{"compound": "Na2TlInS4", "space_group": "P2/m, no. 10", "system": "Se atom occupying a S lattice site (SeS) (next to 2 In, 3 Na and 1 Tl), 1 out of 16", "method": "PET-MAD-S 1.6 (machine-learned potential)", "ΔE_sub [eV]": 0.22}
{"compound": "LaAg5", "space_group": "F-43m, no. 216", "system": "neutral antisite Ag on the La sublattice (AgLa), 24 atoms/cell", "method": "r2SCAN+D4", "density of states within about 0.4 eV of the Fermi energy [states/eV per atom]": 0.421}
{"compound": "In2S3", "space_group": "R-3c", "system": "As substituting for In, 1 in 12", "method": "r2SCAN", "cell length a [Å]": 6.589, "unit cell dimension c [Å]": 17.73, "average nearest-neighbor distance at the 6-coordinate dopant site [Å]": 2.594, "volume change per atom [%]": -0.427}
{"compound": "Cs4AgI3", "space_group": "Cmmm", "system": "Se substituting for I (site 2 of 2), 1 in 12", "method": "PBEsol", "total spin moment m_s of the cell [Bohr magnetons]": 1, "maximum local spin moment [Bohr magnetons]": 0.358}